First-principles data

NH3 adsorbed on Ru(10-15) (slab cell with a surface area of 1.35 nm²) was studied in r2SCAN+rVV10//rev-vdW-DF2, where its average E_ads at 0.7 adsorbates/nm², negative for exothermic adsorption equals -1.48 eV, its average E_ads at 3.0 adsorbates/nm², negative for exothermic adsorption equals -1.28 eV, its average E_ads at 4.4 adsorbates/nm², negative for exothermic adsorption equals -1.13 eV and its average E_ads at 5.9 adsorbates/nm², negative for exothermic adsorption equals -1.04 eV.